formula & space group & method & volume per atom [A^3/atom] \\
\hline
Zr$_5$Sn$_3$B & P6$_3$/mcm & r2SCAN & 21 \\
double perovskite CaFeTi$_2$O$_6$ & - & r2SCAN+U & 11 \\
Sb4SeS6 & P2 & r2SCAN+rVV10 & 27 \\
TlPdTe & Pnma & r2SCAN & 25 \\